First-principles data

- Cu<sub>8</sub>ZnBe<sub>15</sub>Ga<sub>8</sub>Te<sub>32</sub> [P-4, no. 81]: HSEsol mean atomic volume 24.4 A^3/atom